Calculated properties

When a neutral vacancy on the Zr sublattice (V_Zr) in a sheet of S6 Ta1 Zr2 (27-atom cell) is calculated with r²SCAN (remark: doubtful), the WF is 6.74 eV.
When neutral antisite Tl on the Cl sublattice (Tl_Cl) (site 1 of 2) in Ag1 Cl6 Cu1 Tl2 (I4/mmm, #139) (30-atom cell, from the pure elements) is calculated with r2SCAN+SOC (remark: doubtful: it includes the strain energy of another functional's geometry), the formation energy is 0.26 eV.
We ran PBEsol+DMFT on Cu2 La2 O5 (Cm, #8) and found that its largest screened d-shell local moment in the paramagnetic phase is 0.919 μ_B and its max. d-shell μ_inst is 0.982 μ_B.
We ran AM05 on P2 Rh2 S1 Se1 (P2₁, #4) (remark: doubtful: it includes the strain energy of another functional's geometry) and found that its formation enthalpy is -0.72 eV per atom.